Calculated properties

- LaRuIrAsP (C2221, #20): r2SCAN+SOC (remark: doubtful: the cell and its end members may not have kept one structure) LaRuIrAs2–LaRuIrP2 mixing energy (I-4m2 endmembers as reference) -3.270 meV atom⁻¹